1. Hf2ZrSSe5 (Cm), under biaxial strain of +2% in the (001) plane: MACE-MPA-0+D3(BJ) (machine-learned potential) lowest zone-center optical phonon frequency (negative if imaginary) 53.57 cm^-1
2. 2H delafossite AgAlO2: r2SCAN+D3(BJ)-ATM lowest zone-center optical phonon frequency (negative if imaginary) 44.76 cm^-1, ⟨ε∞⟩ 5.319, static refractive index n(0) averaged over directions 2.306, double refraction (ne − no) -0.107